Simulation summary

We ran r2SCAN on the (110) AlBeRh₂ surface (space group P4/mmm, no. 123) and found that its surface energy is 2.40 J/m².
We ran r2SCAN on the (0001) surface of Sc11ZrCo7B16 (space group P6/mmm) and found that its surface energy is 1.85 J/m².
We ran r2SCAN on the (110) ZnCuMn₂ surface (space group P4mm, no. 99) and found that its surface energy is 1.30 J/m².
We ran r2SCAN on the (001) Mn₂Ba₃As₂Te₂ surface (space group I4/mmm, no. 139) and found that its surface energy is 0.57 J/m².
We ran r2SCAN+rVV10 on the (102) In₂CdSiAs₄ surface (space group I-42m, no. 121) and found that its surface energy is 0.73 J/m².
We ran r2SCAN on the (40-41) R8 germanium surface and found that its surface energy is 0.84 J/m². In experiments on Ge (Fd-3m), the surface energy is 1.06 J/m² ({111} implied).
When the (215) Mn₂Cr₃ surface (space group I4/mmm, no. 139) is calculated with r2SCAN+rVV10, the surface energy is 2.36 J/m².
When the (001) Al₄RhFe₃ surface (space group P4/mmm, no. 123) is calculated with r2SCAN, the surface energy is 2.37 J/m².
We ran r2SCAN on the (10-11) Fe₉Si surface (space group R-3m, no. 166) and found that its surface energy is 2.63 J/m².
We ran PBEsol on the (100) Pd₂CoSc surface (space group P4/mmm, no. 123) and found that its surface energy is 2.03 J/m².
We ran r2SCAN on the (100) surface of Zn2SnGeP4 (space group I-4) and found that its surface energy is 0.88 J/m².
We ran r2SCAN+rVV10 on the (114) ZnCdB₂As₄ surface (space group I-42m, no. 121) and found that its surface energy is 0.87 J/m².
When the (011) C₂₆H₂₆O₂N₁₀S₁₄ surface (space group P-1, no. 2) is calculated with r2SCAN+rVV10, the surface energy is 0.13 J/m².
We ran r2SCAN on the (111) Lu₂BaSe₄ surface (space group Pnma, no. 62) and found that its surface energy is 0.73 J/m².
When the (01-11) HfY₂H₇ surface (space group P-3m1, no. 164) is calculated with r2SCAN, the surface energy is 0.88 J/m².
When the (511) surface of VCr3Mn (space group Cmmm) is calculated with r2SCAN, the surface energy is 2.55 J/m².
We ran r2SCAN on the (211) spinel trinickel tetraselenide surface and found that its surface energy is 0.67 J/m².
When the (100) Hg₂SiSF₆ surface (space group Fd-3m, no. 227) is calculated with r2SCAN, the surface energy is 0.72 J/m².
We ran r2SCAN on the (11-1) surface of Cu3VO4 (space group C2/c) (remark: may be polar) and found that its surface energy is 0.52 J/m².
We ran r2SCAN+U on the (10-1) Cr₁₄La₁₄O₃₉ surface (space group C2, no. 5) (remark: may be polar) and found that its surface energy is 1.53 J/m².
We ran r2SCAN+rVV10 on the (112) BiSn₂Hg₃K₅ surface (space group Cmc2₁, no. 36) (remark: perhaps lowered by a distortion) and found that its surface energy is 0.32 J/m².
We ran r2SCAN+rVV10 on the (001) surface of Y2Rh2IrAuHg2 (space group Pmmm) and found that its surface energy is 1.63 J/m².
We ran r2SCAN on the (0001) Fe₅BiBa₄O₁₃ surface (space group P6₃mc, no. 186) (remark: may be polar) and found that its surface energy is 0.91 J/m².
When the (105) Pd₃Ni₂ surface (space group P4/mmm, no. 123) is calculated with r2SCAN, the surface energy is 1.60 J/m².
When the (31-2) Ni₄CuO₅ surface (space group C2/m, no. 12) is calculated with r2SCAN+U, the surface energy is 1.01 J/m².
We ran r2SCAN on the (021) CuMn₃La₄Si₄B₁₂ surface (space group C222, no. 21) and found that its surface energy is 1.41 J/m².
When the (10-12) surface of VCrCo2Si2 (space group P-62m) is calculated with r2SCAN, the surface energy is 2.56 J/m².
When the (10-11) surface of La15Ge9O (space group P63mc) is calculated with r2SCAN, the surface energy is 0.84 J/m².
When the (11-23) W₃B surface (space group R-3c, no. 167) is calculated with r2SCAN, the surface energy is 3.02 J/m².
We ran r2SCAN on the (21-30) ZnMn₃NbHf surface (space group P6₃mc, no. 186) and found that its surface energy is 2.16 J/m².
When the (210) CoReB surface (space group Pnma, no. 62) (spin-unpolarized) is calculated with r2SCAN, the surface energy is 2.91 J/m².
When the (110) Tc₃MnO₈ surface (space group P2, no. 3) is calculated with r2SCAN (remark: may be polar), the surface energy is 1.29 J/m².